Task: estimate the SevenNet-l3i5 (machine-learned potential) result for the (010) surface plane of monoclinic silver telluride (4.5 Å slab).
Answer: E_surf 0.17 J m⁻²

Q: What does PET-OMAD-S+D3(BJ) (machine-learned potential) give for the (11-20) surface plane of ordered GaAs0.5Sb0.5 in P3m1 (8.4 Å slab)?
A: The E_surf is 0.74 J m⁻².

Task: estimate the LDA result for the (10-10) surface plane of cinnabar-type mercury selenide (13.5 Å slab) (remark: doubtful: it includes the strain energy of another functional's geometry).
Answer: E_surf 0.45 J m⁻²

Task: estimate the r2SCAN result for the (101) surface of L10 PdZn in P4/mmm (13.3 Å film) (remark: doubtful: it includes the strain energy of another functional's geometry).
Answer: E_surf 1.36 J m⁻²

Task: estimate the PET-OMat-S (machine-learned potential) result for the (001) surface of high-temperature clinoenstatite (MgSiO3) in C2/c (7.4 Å film).
Answer: E_surf 1.39 J m⁻²

Q: What does r2SCAN give for the (11-20) surface of Ge2SiC in P3m1 (5.3 Å film) (remark: doubtful: it includes the strain energy of another functional's geometry)?
A: The E_surf is 0.72 J m⁻².

Q: What does LDA give for the (010) surface plane of BiCl4Tl in Cmmm (20.2 Å slab) (remark: doubtful: it includes the strain energy of another functional's geometry)?
A: The E_surf is 0.10 J m⁻².

Task: estimate the PBE result for the (010) surface plane of Al3CuTi2 in Cm (3.8 Å slab).
Answer: E_surf 1.77 J m⁻²